HSE06 hybrid DFT run on Lu3Pb7 in Cmmm finished: formation enthalpy = -0.32 eV per atom
HSE06 hybrid DFT run on Ni9ZnBi2 in P4/mmm (remark: doubtful) finished: formation enthalpy = 0.01 eV per atom
MACE-MPA-0 (machine-learned potential) run on AlCoMnRh in P-43m finished: formation enthalpy = -0.47 eV per atom
DFT (PBEsol) run on CdCu2La2 in Immm finished: formation enthalpy = -0.21 eV per atom
SevenNet-l3i5 (machine-learned potential) run on Cu2ZnGeSe3Te in Cm finished: formation enthalpy = -0.32 eV per atom
DFT (PBEsol) run on CoNi2Si4 in R-3m finished: formation enthalpy = -0.46 eV per atom
BEEF-vdW run on stannite Ag2GeSe4Zn finished: formation enthalpy = -0.30 eV per atom
DFT (PBEsol) run on AuCl4Cs5 in C2/m finished: formation enthalpy = -1.63 eV per atom
r²SCAN+D4 run on AgAlS2 in Amm2 (remark: doubtful: it includes the strain energy of another functional's geometry) finished: formation enthalpy = -0.78 eV per atom
PET-OMAD-S (machine-learned potential) run on NbWSi2C4 in P3m1 finished: formation enthalpy = 0.13 eV per atom
PET-OMAD-S (machine-learned potential) run on LuMgSn2 in P4/nmm finished: formation enthalpy = -0.47 eV per atom
HSE06 hybrid DFT run on GaOSc3 in Pm-3m finished: formation enthalpy = -1.56 eV per atom